Computed values

formula  symmetry  case  theory  remark  result
tetragonal Pt₂CuAl₆  I4/mmm  +1.5% (001) biaxial strain, out-of-plane dimension fixed  MACE-MPA-0 (machine-learned potential)  -  lowest ω_opt(Γ) (< 0 if imaginary) 79.81 cm⁻¹
RuMn3O8  Pm  -  MS2  not the ground state  net magnetization 0.75 μB per atom
monoclinic In₅P₃As₂  Cm  under uniaxial strain of +1.2% in the [010] direction  r2SCAN meta-GGA  -  cell length a 14.02 Å; lattice parameter b 4.285 Å; unit-cell parameter c 10.34 Å; D_calc 5.034 g/cc; mean distance to the closest neighbouring atom 2.576 Å; shortest center-to-vertex distance in the As coordination polyhedron 2.634 Å
orthorhombic Ge₂TeSe  Pmc2₁  (001) biaxial strain, ε = +1.2%  DFT-LDA  -  theoretical Eg^dir 0.507 eV
rorisite (CaFCl)  P4/nmm  -  HSE06@PBE  -  theoretical VBM–CBM gap 7.39 eV
Cd2ZnTe3  Imm2  +0.75% uniaxial strain along [001]  PBE0  -  theoretical VBM–CBM gap 2.34 eV
orthorhombic Sb₃InO₄Te₂  Amm2  at p = 8 GPa  revPBE  -  near-Fermi-level density of states (DOS, window half-width ≈ 0.2 eV) 0.114 states/eV per atom
tetragonal P₂TaNbO₈  I4̄m2  -  MACE-MPA-0 (machine-learned potential)  -  E_f -2.20 eV atom⁻¹